| Formula | Case | Functional | Remark | Stable charge with the Fermi level at the VBM of amorphous InGaZn4O7 [e] | Stable charge with the Fermi level at the CBM of amorphous InGaZn4O7 [e] |
|---|---|---|---|---|---|
| substitutional nitrogen (N_O) near the interface in an amorphous Al₂O₃-on-InGaZn₄O₇ stack, both layers amorphous | 0.8 Å into the amorphous Al2O3 from interface 1, at a site bonded to 2 Al + 1 Zn | HISS | one site in one model; shallow levels aren't counted | 1 | -1 |
| defect complex of an oxygen vacancy and an added sulfur atom near the a-HfO₂/a-InGaZn₄O₇ heterointerface | 0.2 Å into the amorphous HfO2 from interface 1 | r²SCAN | one site in one model; shallow levels aren't counted; the passivant doesn't stay bonded at the defect; the defect moves or rebonds away from this site; includes a wider rearrangement of the stack; a more oxidized form may be more stable; its depth differs with its charge | 6 | 4 |